Computed values

| compound | symmetry | functional | result | expt. |
|---|---|---|---|---|
| W2MnKO8 | C2/c | HSE06 | calculated smallest direct band-gap energy E_g,dir 3.40 eV | - |
| Sr16Ge3As2Te7 | P1 | HSE06 | calculated smallest direct band-gap energy E_g,dir 1.60 eV; calculated E_g (with SOC) 1.53 eV | - |
| KNbO3 (potassium niobate) | R3m | HSE06 | calculated smallest direct band-gap energy E_g,dir 4.12 eV; calculated density 2.03 g/cm³; decomposition energy ΔE_d (compound minus competing phases) 708 meV/atom | KNbO3 (orthorhombic, Amm2): density = 4.617 g/cm³ |
| Ga2CuAsTe2 | I-4m2 | HSE06 | calculated smallest direct band-gap energy E_g,dir 0.93 eV | - |